r2SCAN with HSE06 band edges predicts that Zr-site Be in ferroelectric orthorhombic ZrO$_2$ (remark: further charges may be stable) has a transition level above valence band (0/-2) of 1.50 eV and a transition level below conduction band (0/-2) of 3.99 eV.

DD-RSH-CAM gives antisite S on the Zn sublattice in 8H-ZnS (site 2b at 1/3 2/3 0.75) a transition level above valence band (+2/+1) of 0.43 eV, a transition level below conduction band (+2/+1) of 3.67 eV, a transition level above valence band (+1/0) of 1.10 eV, a transition level below conduction band (+1/0) of 3.00 eV, a transition level above valence band (0/-1) of 2.62 eV and a transition level below conduction band (0/-1) of 1.48 eV.

r2SCAN with HSE06 band edges predicts that a missing O atom in trirutile-type MgTa$_2$O$_6$ (site 8j at 0.3 0.3 0.32) (remark: further charges may be stable) has a transition level above valence band (+2/+1) of 3.60 eV and a transition level below conduction band (+2/+1) of 0.81 eV.

r2SCAN+rVV10 with HSE06 band edges gives Se-site Sb in Sr$_2$Ge$_2$Se$_5$ [P2$_1$/c, no. 14] (site 4e at 0.1 0.09 0.94) a transition level above valence band (+1/0) of 1.15 eV, a transition level below conduction band (+1/0) of 1.00 eV, a transition level above valence band (0/-1) of 1.20 eV and a transition level below conduction band (0/-1) of 0.95 eV.

DD-RSH-CAM gives a missing N atom in C$_{16}$H$_8$F$_4$N$_2$S$_2$ [P2$_1$/c, no. 14] a transition level above valence band (+1/0) of 0.66 eV, a transition level below conduction band (+1/0) of 4.64 eV, a transition level above valence band (0/-1) of 3.70 eV and a transition level below conduction band (0/-1) of 1.61 eV.

HSE06 gives Al replacing Ge (Al_{Ge}) in CdCu2GeSeS3 [Cm, #8] a transition level above valence band (0/-1) of 0.07 eV and a transition level below conduction band (0/-1) of 1.34 eV.

r2SCAN with HSE06 band edges predicts that O-site F in LiBO$_2$ [I$\bar{4}$2d, no. 122] (remark: further charges may be stable) has a transition level above valence band (+1/-1) of 6.69 eV and a transition level below conduction band (+1/-1) of 2.52 eV.

HSE06 gives Zn-site Fe in Sr$_9$Cu$_2$Zn$_4$O$_{14}$ [C2/m, no. 12] (site 4i at 0.39 0 0.8) a transition level above valence band (+1/0) of 2.38 eV and a transition level below conduction band (+1/0) of 1.25 eV.

DD-RSH-CAM predicts that Ga-site Si in CuAu-I ordered InGaAs$_2$ has a transition level above valence band (+1/0) of 0.80 eV and a transition level below conduction band (+1/0) of 0.00 eV.

PBE0 gives N-site C neighboring Al-site Sc in 2H-AlN a transition level above valence band (+3/0) of 0.87 eV and a transition level above valence band (0/-1) of 2.55 eV.

r2SCAN with HSE06 band edges gives O-site Cl in wakefieldite (YVO$_4$) (remark: further charges may be stable) a transition level above valence band (+1/0) of 3.25 eV and a transition level below conduction band (+1/0) of 1.24 eV.

r2SCAN with HSE06 band edges gives S on N's site in Ca3N2 [R-3c] (remark: further charges may be stable) a transition level above valence band (+1/0) of 1.70 eV and a transition level below conduction band (+1/0) of 0.02 eV.

r2SCAN with HSE06 band edges gives Al-site Mg in Ga$_3$AlO$_6$ [R$\bar{3}$, no. 148] a transition level above valence band (0/-1) of 1.13 eV and a transition level below conduction band (0/-1) of 4.14 eV.

r2SCAN with HSE06 band edges predicts that O vacancy in BaBi2O6 [P-31m] has a transition level above valence band (+2/+1) of 1.75 eV, a transition level below conduction band (+2/+1) of 1.06 eV, a transition level above valence band (+1/0) of 2.11 eV, a transition level below conduction band (+1/0) of 0.71 eV, a transition level above valence band (0/-1) of 2.76 eV and a transition level below conduction band (0/-1) of 0.06 eV.

HSE06 predicts that Sr vacancy in SrZn2Sb2 [P-3m1] has a transition level above valence band (0/-1) of 0.01 eV, a transition level below conduction band (0/-1) of 0.36 eV, a transition level above valence band (-1/-2) of 0.05 eV and a transition level below conduction band (-1/-2) of 0.33 eV.

HSE06 gives Mg-site Cu in MgSeO$_4$ [Pnma, no. 62] a transition level above valence band (+1/0) of 0.39 eV, a transition level below conduction band (+1/0) of 5.24 eV, a transition level above valence band (0/-1) of 4.51 eV, a transition level below conduction band (0/-1) of 1.11 eV, a transition level above valence band (-1/-2) of 4.83 eV and a transition level below conduction band (-1/-2) of 0.79 eV.

DD-RSH-CAM gives Mg-site Li in MgHgSn$_2$P$_4$ [I$\bar{4}$, no. 82] a transition level above valence band (0/-1) of 0.03 eV and a transition level below conduction band (0/-1) of 1.35 eV.

r2SCAN with HSE06 band edges gives a missing Zr atom in CuInZrSe$_3$ [Cmcm, no. 63] a transition level above valence band (-3/-4) of 0.02 eV and a transition level below conduction band (-3/-4) of 0.77 eV.

HSE06 gives P vacancy in Mg2Sn2As3P [C2] a transition level above valence band (+1/0) of 0.70 eV, a transition level below conduction band (+1/0) of 0.79 eV, a transition level above valence band (0/-1) of 0.88 eV and a transition level below conduction band (0/-1) of 0.61 eV.

HSE06 gives Al-site Si in Ga$_3$AlN$_4$ [P$\bar{4}$3m, no. 215] a transition level above valence band (+1/0) of 3.59 eV and a transition level below conduction band (+1/0) of 0.04 eV.

r2SCAN+rVV10 with HSE06 band edges gives Hf-site Nb in HfS$_2$ [R$\bar{3}$m, no. 166] a transition level above valence band (+1/0) of 0.95 eV and a transition level below conduction band (+1/0) of 0.87 eV.

r2SCAN with HSE06 band edges gives In-site Mg in In(NO$_3$)$_3$ [Cc, no. 9] (remark: further charges may be stable) a transition level above valence band (0/-1) of 1.46 eV and a transition level below conduction band (0/-1) of 3.85 eV.

HSE06 gives O-site N in BiBO$_3$ [P2$_1$/c, no. 14] (site 4e at 0.26 0.02 0.36) a transition level above valence band (+1/0) of 0.08 eV, a transition level below conduction band (+1/0) of 4.34 eV, a transition level above valence band (0/-1) of 1.07 eV and a transition level below conduction band (0/-1) of 3.36 eV.

r2SCAN with HSE06 band edges predicts that a missing N atom in Y$_2$ScN$_3$ [P$\bar{3}$m1, no. 164] (site 2d at 1/3 2/3 0.85) (remark: further charges may be stable; Its formation energy is below zero at every Fermi level, so either the crystal takes up this defect in bulk, or a competing phase that would limit it isn't listed) has a transition level above valence band (+3/+2) of 0.28 eV and a transition level below conduction band (+3/+2) of 0.71 eV.